First-principles data

Task: estimate the DFT (r2SCAN) result for GaNi<sub>3</sub> (#194).
Answer: mean Bader basin volume (Ni) 11.1 Å³ and mean Bader basin volume (Ga) 11.1 Å³

Task: estimate the DFT (r2SCAN) result for Fe<sub>5</sub>Pt<sub>4</sub>Rh (#47).
Answer: sizes of spin moments (with spin-orbit coupling, Fe) 3.33 μB